First-principles data

Zn2InNbN4 (I-42m), lanthanum atom occupying a zinc lattice site by a hydrogen-like model (on r²SCAN+rVV10's band mass) (remark: a hydrogen-like estimate) → La donor level below the conduction band minimum (HSE06) 0.09 eV, HSE06 energy separation between the deepest defect level and the nearest band edge 0.09 eV
Ni(NO3)2 (P-1) by r²SCAN+U+rVV10 → compression modulus 29 GPa
PtIn (Pm-3m) by r2SCAN meta-GGA → formation energy from the elements -0.47 eV per atom
SrMgVO5 (P2_12_12_1) by r²SCAN+U → atomic volume 13.0 Å³/atom
YScRh2Te2 (I-42d), (110) surface by r²SCAN+rVV10 (remark: about 0.3 eV more on a face of like energy) → ionisation energy I at the semilocal level 3.52 eV, χ (semilocal DFT) 2.73 eV
MgGa2Te4 (R3) by r2SCAN meta-GGA → magnetization M 0.00 Bohr magnetons per atom
Cs3CoFeWN4 (P1) by r2SCAN meta-GGA → largest atom-resolved magnetic moment 2.81 μB, magnetization 0.00 T, energy change from FM to the most stable non-FM ordering -48.2 meV per magnetic atom
LiNbO3-type ZnSnO3(10-17) surface (R3c) by r2SCAN meta-GGA → γ_surf 1.63 J/m^2
Nb3I7(010) surface (Cmce), slab: large by the study of adsorption in HSE06+D4 (starting from r²SCAN+rVV10's structures) → CO adsorption energy (HSE06+D4) -0.81 eV
GeSiS3(010) surface (P2_1/c) by r2SCAN meta-GGA → γ_surf 0.06 J/m^2
ZnGaSbTe (Pmn2_1) by r2SCAN meta-GGA → high-frequency dielectric constant ε∞ (r2SCAN) 10.84
Li6PuZr2N6 (P-31m) by HSE06 hybrid DFT → calculated band-gap energy 2.53 eV